1. amorphous Al₂O₃ surface at a coverage of 7.2 F atoms per nm², surface Al atom (bonded to F and 4 O, and to I of the adsorbate; 1.9 Å below the adsorbate-free surface's top heavy atom) beside intact adsorbed SiH2I2, 0.90 nm⁻² coverage: r2SCAN ΔSCF on r2SCAN+rVV10 geometries (remark: its lab check passed, but had no case like this; one small patch, and a learned potential made the glass; the surface is metastable, as it has a lower form) Al 2p3/2 relative binding energy (substrate line set to zero) 0.60 eV, Al 2p3/2 initial-state shift vs. the substrate line 0.70 eV, final-state contribution to the Al 2p3/2 core-level shift relative to the substrate peak -0.10 eV
2. (0001)-oriented AlN with three-quarters of a monolayer of fluorine atoms, referenced to the topmost aluminum layer, surface Al atom (bonded to F and 3 N; 1.7 Å below the adsorbate-free surface's top heavy atom; one of 2 alike) beside reacted HBr (split into Br (on Al) and H (on F)), 1.00 nm⁻² coverage: r2SCAN ΔSCF on r2SCAN+rVV10 geometries (remark: its lab check passed, but had no case like this; the slab has an unscreened polarization field; the slab's own field lowers the top's lines by roughly 0.55 eV against the substrate's; other products may be lower) Al 2p3/2 relative binding energy (substrate line set to zero) -0.26 eV, Al 2p3/2 initial-state shift vs. the substrate line -0.68 eV